Simulation summary

rutile NiF2 by rVV10 => E_f -1.89 eV atom⁻¹; vs observed: formation enthalpy = -651.5 kJ/mol (298 K)
CaC2 in I4/mmm by vdW-DF3-opt2 => E_f -0.07 eV atom⁻¹; vs observed: formation enthalpy = -62.7 kJ/mol (298 K)